Simulation summary

Si vacancy with added H near the interface of SiO2 on 4H-SiC(11-20), 2.3 Å into the 4H-SiC from interface 1; TASK (remark: one site in one model; the same calculation in HSE06 missed its lab check); transition level above valence band of 4H-SiC (-1/-2) 2.04 eV; transition level above valence band of 4H-SiC (-2/-3) 2.76 eV